First-principles data

compound; symmetry; system; method; remark; calculated band gap [eV]; expt.
MgZn5O6; P-3m1, #164; pressurized to 3 GPa; DFT-r2SCAN; -; 2.04; -
AuBiOTe; Cmme; at 1.5 GPa; optB86b-vdW; doubtful: the gap is so narrow that the bands may be crossed or inverted; 0.02; -
LaCu4Ga; Cmmm, #65; -; DFT (LDA); -; 0.00; -
LaAu4Ag2; I4/mmm, #139; -; DFT-HSE06; -; 0.00; -
GaAl3PSb3; R3m, #160; -; DFT-PBEsol; -; 0.00; -
YCuBC; P4/nmm, #129; -; DFT-r2SCAN; -; 0.00; -
CsPtH2; Cmcm, #63; -; PBEsol+SOC; -; 0.00; -
SrZn3S4; P4/mmm, #123; -; r²SCAN+D3(BJ); doubtful: the gap is so narrow that the bands may be crossed or inverted; 0.06; -
ZrTiW; Imma, #74; -; DFT-HSE06; -; 0.00; -
NaAlS2; R3m, #160; -; DFT-PBEsol; -; 2.38; -
Be2Mg2Se3Te; R3m, #160; +2% [1-100] uniaxial strain, lateral dimensions fixed; DFT-HSE06; -; 1.96; -
SiH3Cl (monochlorosilane); Cmc21, #36; pressurized to 4 GPa; DD-r²SCANH; -; 8.04; -
Al2PAs; R-3m, #166; in the Ga2PAs lattice; TASK; -; 0.66; -
V3PdN; Pm-3m, #221; -; PBEsol+DMFT; -; 0.00; -
WRh3; I4/mmm, #139; pressurized to 5 GPa; WC; -; 0.00; -
chalcopyrite silver gallium telluride; -; -; PBEsol+D3(BJ); -; 0.42; band gap 1.31 eV (chalcopyrite, 300 K, direct)